DFT results

HSE gives InGa₅AsSb₅ (space group P3m1) a computed band gap of 0.6 eV. r²SCAN predicts that Ni₆In (space group R-3) has a density of states within about 0.2 eV of the Fermi level of 1.062 states/eV per atom, a spin polarisation near the Fermi level of -65.16 % and a largest spin moment on one atom of 0.643 μB. r²SCAN gives Sn₈GaN₄ (space group I4/m) a density of states within about 0.4 eV of the Fermi level of 0.307 states/eV per atom. PET-MAD-S 1.6 (machine-learned potential) gives TiGaPt₁₀P₂ (space group I4/mmm) a lowest optical phonon at the zone centre (negative if imaginary) of 47.48 cm⁻¹. HSE gives HfIr₅Al₄ (space group P4/mmm) (uniaxial [001] strain of +2.25%) a density of states within about 0.2 eV of the Fermi level of 0.120 states/eV per atom. PET-OMAD-S (machine-learned potential) predicts that ZrAuIn (space group P4₂/mmc) has a volume of 23 Å³ per atom. r²SCAN gives Ca₂N₂Br (space group C2/c) ((010) in-plane biaxial strain of +1%, no out-of-plane cell relaxation) a mean distance to the nearest neighbour of 2.035 Å, a shortest distance from Ca to its first shell of neighbours of 2.242 Å and a longest distance from Ca to its first shell of neighbours of 2.735 Å. DFT-LDA gives BaNiCu2 (space group R3m) (+2% biaxial strain in the (0001) plane, other dimensions held) a density of states within about 0.2 eV of the Fermi level of 0.564 states/eV per atom and a mean Fermi velocity of 4.928 10⁵ m/s. MEAM (force field) predicts that MnCoNi6 (space group Pmm2) (remark: without LO-TO splitting) has a highest zone-center phonon frequency of 296 cm⁻¹. HSE predicts that Sr2CuN2O8 (space group C2/m) has a largest spin moment on one atom of 0.675 μB and a median energy of the optical transitions of 12.44 eV. GGA-PBEsol gives ZnCdSn4O6 (space group Pm) a hole mass (harmonic mean over directions) of 1.696 m_e. GGA-PBEsol gives Ta₂O₅ (space group Pmmn) (uniaxial [100] strain of -1%) a longest distance from Ta to its first shell of neighbours of 2.205 Å and a mean transverse strain of 0.304 %. GGA-PBEsol gives TaV₆ (space group I4/mmm) (fixed TaNb₆ cell) an elastic constant C33 of 100.1 GPa, an elastic constant C44 of 9.34 GPa, a Poisson's ratio (Hill average) of 0.379, a longitudinal speed of sound in a polycrystal of 3.515 km/s, a transverse speed of sound in a polycrystal of 1.554 km/s and an elastic Debye temperature of 201.0 K. r²SCAN gives BaSiSb₂O₈ (space group C2/m) (fixed BaSiP₂O₈ cell) (remark: doubtful) a hole mass (harmonic mean over directions) of 1.191 m_e. WC predicts that Ti6O (space group P-31m) (+1% uniaxial strain along [0001]) has a density of states within about 0.2 eV of the Fermi level of 0.793 states/eV per atom. HSE06+D3(BJ) predicts that NbPt₄Se₈Te₂ (space group P3m1) (+2.4% isotropic strain within the (0001) plane) has a density of states within about 0.4 eV of the Fermi level of 0.274 states/eV per atom. DFT-LDA gives NbS₂ (space group Pa-3) a volume of 18 Å³ per atom. GW (G₀W₀@PBE) predicts that B1 NaCl (+0.75% isotropic strain within the (110) plane) has a computed band gap of 8.0 eV. As measured, unstrained NaCl (Fm-3m) has a band gap of 8.97 eV. LAK predicts that MgLa2O4 (space group Cmce) has a mean electron effective mass of 1.14 electron masses. r²SCAN gives Ti₃Cu₄ (space group I4/mmm) ([001] axis strained by -2.4%, remaining dimensions unchanged) a net magnetic moment of 0.1 μB per atom. GGA-PBEsol predicts that RhCu₅ (space group P4/mmm) has a formation energy of 0.0 eV per atom. rVV10 predicts that ZrTaSTe₃ (space group P3m1) has a bulk modulus of 34 GPa. r²SCAN gives Ti₆ZnBi₂ (space group P-62m) a volume of 19 Å³ per atom. r²SCAN+SOC gives MgScInAl (space group Pmmm) a density of states within about 0.2 eV of the Fermi level of 0.306 states/eV per atom and a mean Fermi velocity of 7.597 10⁵ m/s. HSE gives TiRh₄Al₅ (space group P4/mmm) a density of states within about 0.2 eV of the Fermi level of 0.219 states/eV per atom. PBEsol+D3 gives CdZn₃S₂Se₂ (space group Cmm2) a computed band gap of 1.2 eV. HSE predicts that Ca₇Bi₃O₂ (space group I4/mmm) (+2.4% isotropic strain within the (001) plane) has a volume of 26 Å³ per atom. rMS-RPBEl gives Rb₂Ag₂HfSe₄ (space group C222) a hole mass (harmonic mean over directions) of 0.738 m_e. PBEsol+U gives NiTaF₆ (space group P4/mmm) (ordered P4/mmm structure with 33% unlike-atom pairs) a density of states within about 0.4 eV of the Fermi level of 0.377 states/eV per atom, a spin polarisation near the Fermi level of 1.93 %, a largest spin moment on one atom of 1.814 μB and an energy relative to the Fm-3m order of 303.5 meV/atom. PBEsol+DMFT gives Ru4Ag2CuNi5 (space group Cm) (Cm order with 44% unlike pairs) a largest lasting moment of a d shell in the paramagnet of 0.555 μB, a largest instantaneous moment of a d shell of 1.639 μB and a mass enhancement of the quasiparticles of 1.668. HSE06+D3 gives C₃H₁₂GaN (space group R3m) (under 2 GPa pressure) a computed band gap of 6.8 eV. PET-MAD-S 1.6+D3(BJ) (machine-learned potential) predicts that PbHg₃SSe₃ (space group P3m1) (-3% isotropic strain within the (0001) plane) has a volume of 29 Å³ per atom.